Simulation summary

r²SCAN+rVV10 gives S5I2O18 (C2/c) a m_h at 7° to the (001) plane normal of 9.0 m0, a m_h* along b of 11 m0 and a m_h* (7° from a) of 18 m0.
r²SCAN+rVV10 predicts that RbNa2PS4 (P-421c) has a hole eff. mass (ab plane) of 3.0 m0 and a hole effective mass along c of 2.3 m0.